{"compound": "bare Mo(110)", "system": "reaction Hf(OiPr)4 → C12H27HfO4* + H* (by C-H scission; Hf(OiPr)4 = tetraisopropoxohafnium), 1.54 nm² cell", "method": "RPBE//r2SCAN+rVV10", "remark": "not checked against measurements", "adsorbed-product state energy with respect to the isolated reactants [eV]": -0.25}
{"compound": "reaction Ni(tmeda)* → Ni(CH3N(CH3)CH2CHN(CH3)CH3)* + H* on Al/Ni-terminated NiAl(110)", "system": "tmeda: tetramethylethylenediamine", "method": "RPBE//rev-vdW-DF2", "remark": "this method puts whole depositions too far uphill", "reaction energy E_rxn, non-interacting separate adsorbates [eV]": 0.57}
{"compound": "the reaction CH2CHCHCH2O* + O* → CH2CHCHCHO* + OH* on Rh(211)", "method": "rev-vdW-DF2", "remark": "not checked against measurements", "reaction energy E_rxn, non-interacting separate adsorbates [eV]": -0.89}
{"compound": "model native oxide of Mo: a-MoO3, 4.1 OH nm⁻²", "system": "reaction Ru(C6H6)(chd) → Ru(C6H6)* + chd (Ru(C6H6)(chd) = (benzene)(1,3-cyclohexadiene)ruthenium), 1.46 nm² cell", "method": "HSE06-D3(BJ)//r2SCAN+rVV10", "remark": "not checked against measurements; one patch of a glass that a learned potential made", "E(separated products) − E(separated reactants) [eV]": -0.36}
{"compound": "the reaction AlH2(N(CH3)3)* → AlH(N(CH3)3)* + H* on W(110)", "method": "r2SCAN+rVV10//rev-vdW-DF2", "remark": "this method puts whole depositions too far uphill", "reaction energy E_rxn, non-interacting separate adsorbates [eV]": -0.25}
{"compound": "reaction C2* → 2 C* on Sc/Si-terminated ScSi(010) (axes c < a < b)", "method": "optB88-vdW//rev-vdW-DF2", "remark": "not checked against measurements", "reaction energy E_rxn, non-interacting separate adsorbates [eV]": 1.31}
{"compound": "reaction Co(tmeda)* → Co(CH3N(CH2)CH2CH2N(CH3)CH3)* + H* on Co/Si-terminated CoSi(100)", "system": "tmeda: tetramethylethylenediamine", "method": "RPBE//rev-vdW-DF2", "remark": "this method puts whole depositions too far uphill", "reaction energy E_rxn, non-interacting separate adsorbates [eV]": -0.06}
{"compound": "reaction cyclo[C(CHCH3)CHCHCHCH]* → cyclo[C(CCH3)CHCHCHCH]* + H* on Si-terminated CoSi2(111)", "method": "RPBE//rev-vdW-DF2", "remark": "not checked against measurements", "reaction energy E_rxn, non-interacting separate adsorbates [eV]": 0.46}
{"compound": "amorphous SiO2 with 4.1 OH/nm²", "system": "reaction O-H* + MoCl5 → O-MoCl4* + HCl at a full inhibitor layer of (3-aminopropyl)triethoxysilane (bound by APTES + H* → SiC7H18NO2* + C2H6O; 1.4 per nm²), 1.45 nm² cell", "method": "rev-vdW-DF2//r2SCAN+rVV10", "remark": "not checked against measurements; one patch of a glass that a learned potential made; the slab has a lower form", "adsorbed-product state energy with respect to the isolated reactants [eV]": 0.25}
{"compound": "amorphous Ta3N5", "system": "reaction Ta-N + H2O → Ta-OH + H-N of one molecule with one Ta-N bond, at one 2.06 Å bond picked for a low transition state, with the attacked Ta bonded to 6 N, and the leaving N to 3 Ta at angles of 103° and 119° to the bond", "method": "r2SCAN+rVV10", "remark": "this method missed its lab check on reaction energies; a learned potential made the glass; other bonds change too; the search is unsure in glasses with a metal; the attacked bond doesn't fully break", "reaction energy relative to the gas-phase molecule and the pristine glass (negative = exothermic) [eV]": -0.90}
{"compound": "reaction Si2H6* + I* → SiH3SiH2* + HI* on the Cu(111) surface", "method": "r2SCAN+rVV10//rev-vdW-DF2", "remark": "not checked against measurements; an adsorbate has partly split", "reaction energy E_rxn, non-interacting separate adsorbates [eV]": 1.67}
{"compound": "amorphous Ta2O5 with 4.7 OH/nm²", "system": "reaction O-H* + HfCl4 → O-HfCl3* + HCl at a full inhibitor layer of butylphosphonic acid (bound by BuPO3H2 + OH* → PC4H10O3* + H2O; 4.7 per nm²), less one molecule per cell,, 1.27 nm² cell", "method": "r2SCAN+rVV10", "remark": "not checked against measurements; one patch of a glass that a learned potential made; the reference layer relaxed to a lower form; the slab has a lower form", "E(separated products) − E(separated reactants) [eV]": 0.42}
{"compound": "the reaction CH3CHCH2* → CH3CCH2* + H* on Al-terminated RuAl(100)", "method": "r2SCAN+rVV10//rev-vdW-DF2", "remark": "not checked against measurements", "reaction energy E_rxn, non-interacting separate adsorbates [eV]": 0.53}
{"compound": "the reaction CH2NH* → CH2* + NH* on Al-terminated Al3Ta(110)", "method": "optB88-vdW//rev-vdW-DF2", "remark": "not checked against measurements", "reaction energy E_rxn, non-interacting separate adsorbates [eV]": -1.02}
{"compound": "protonation of adsorbed acac by NH3* to form Hacac* and NH2* on Ni(111)", "system": "Hacac: acetylacetone (enol), acac: acetylacetonate", "method": "RPBE//rev-vdW-DF2", "remark": "not checked against measurements", "reaction energy E_rxn, non-interacting separate adsorbates [eV]": 0.50}
{"compound": "loss of one I atom from adsorbed SiI3OCH3 to the surface, forming SiI2OCH3* and I*, on Si-terminated TaSi2(10-12)", "method": "optB88-vdW//rev-vdW-DF2", "remark": "not checked against measurements; the surface itself rearranges", "reaction energy E_rxn, non-interacting separate adsorbates [eV]": -1.68}
{"compound": "amorphous LaAlO3", "system": "reaction La-O + NH3 → La-NH2 + H-O of one molecule with one La-O bond, at one 2.79 Å bond picked for a low transition state, with the attacked La bonded to 6 O, and the leaving O to 4 La at angles of 87°, 127° and 130° to the bond", "method": "PBE0-D3(BJ) on r2SCAN+rVV10 geometries", "remark": "the same calculation in r2SCAN+rVV10 missed its lab check on reaction energies; a learned potential made the glass; other bonds change too; the search is unsure in glasses with a metal; the attacked bond doesn't fully break", "reaction energy relative to the gas-phase molecule and the pristine glass (negative = exothermic) [eV]": -0.63}
{"compound": "the reaction Ir(cod)* → Ir(cyclo[CCH2CH2CHCHCH2CH2CH])* + H* on Ir(111)", "system": "cod: 1,5-cyclooctadiene", "method": "rev-vdW-DF2", "remark": "this method puts whole depositions too far uphill", "reaction energy E_rxn, non-interacting separate adsorbates [eV]": -0.17}
{"compound": "SiBr2Cl2_ads → SiBr2Cl_ads + Cl_ads on silicon-terminated tetragonal WSi2(112)", "method": "optB88-vdW//rev-vdW-DF2", "remark": "not checked against measurements", "reaction energy E_rxn, non-interacting separate adsorbates [eV]": -1.58}
{"compound": "Si27C18O45H54 model of porous organosilicate glass (SiCOH) with two methyls for every three silicon atoms", "system": "reaction Si-CH3 + H2 → Si-H + CH4 of one molecule with one Si-CH3 bond, at one 1.84 Å bond picked as typical, with the attacked Si bonded to 3 O and 1 C, and the leaving C to 3 H and 1 Si at angles of 111°, 111° and 112° to the bond", "method": "PBE0-D3(BJ) on r2SCAN+rVV10 geometries", "remark": "the same calculation in r2SCAN+rVV10 missed its lab check on reaction energies; the glass is a bond-switching model", "final-state energy relative to the free reactant molecule and pristine glass (by-product in the gas phase, negative if exoergic) [eV]": -0.04}
{"compound": "reaction cyclo[CH(Si)CHCHCHCH]* → (Cp)* + Si* on Si/Ti-terminated C54-TiSi2(131) (axes a < b < c)", "method": "r2SCAN+rVV10//rev-vdW-DF2", "remark": "not checked against measurements", "reaction energy E_rxn, non-interacting separate adsorbates [eV]": -1.03}
{"compound": "dissociation of SiBr2* into SiBr* and Br* on the Si-terminated TiSi(210) surface (lattice parameters b < c < a)", "method": "optB88-vdW//rev-vdW-DF2", "remark": "not checked against measurements", "reaction energy E_rxn, non-interacting separate adsorbates [eV]": -0.01}
{"compound": "the reaction CCC* → C2* + C* on Ru(10-11)", "method": "RPBE//rev-vdW-DF2", "remark": "not checked against measurements", "reaction energy E_rxn, non-interacting separate adsorbates [eV]": -0.59}
{"compound": "amorphous Al2O3 with 7.2 OH/nm²", "system": "reaction O-[C5H15N2Si]* + MoO2Cl2 → O-MoO2Cl* + [C5H15N2Si]Cl at a full inhibitor layer of tris(dimethylamino)(methyl)silane (bound by SiMe(NMe2)3 + H* → SiC5H15N2* + C2H7N; 1.8 per nm²), less one molecule per cell,, 1.11 nm² cell", "method": "optB88-vdW//r2SCAN+rVV10", "remark": "not checked against measurements; one patch of a glass that a learned potential made; the slab has a lower form", "adsorbed-product state energy with respect to the isolated reactants [eV]": -0.58, "E(separated products) − E(separated reactants) [eV]": 0.43}